bare Ir(111) surface, surface Ir atom (bonded to 9 Ir, and to Cl of the adsorbate; level with the adsorbate-free surface's top heavy atom; one of 6 alike) beside the adsorbed product of the step TiCl3* → TiCl2* + Cl* (earlier: TiCl4 dissociates at its bond to Cl), coverage 0.98 per nm² by PBEsol ΔSCF on r2SCAN+rVV10 geometries (remark: its lab check passed, but had no case like this; the product may have lower forms) => Ir 4f7/2 BE (vs. EF, one-point calibration to experiment) 60.48 eV, ΔBE(Ir 4f7/2) vs. the substrate peak -0.33 eV